DFT results

HSE06 gives Fe2Co3Ni4 (C2/m, monoclinic) a calculated Eg of 0.0 eV.

GGA-PBEsol predicts that the (10-10) surface plane of PrCd2 (P6/mmm, hexagonal) (8.8-Å-thick slab) has a calculated Eg of 0.0 eV.

HSE06 predicts that Cd2Hg2ZnS5 (Cm) has a calculated Eg of 1.5 eV.

HISS predicts that Y4ZnGa3 (Imm2, orthorhombic) has a calculated Eg of 0.0 eV.

GGA-PBEsol gives LiBeN (P21/c) a calculated Eg of 2.6 eV.

GAM gives the (1 0 0) surface plane of ordered Hg0.75Zn0.25Te (I-42m, tetragonal) (16.0-Å-thick slab) a calculated Eg of 0.8 eV.

r2SCAN+rVV10 predicts that the (11-20) surface plane of NiAuSn6 (R-3, rhombohedral) (12.7-Å-thick slab) has a calculated Eg of 0.0 eV.

HSE06 gives the (1 0 0) surface plane of KLiS (P4/nmm, tetragonal) (12.8-Å-thick slab) a calculated Eg of 3.3 eV.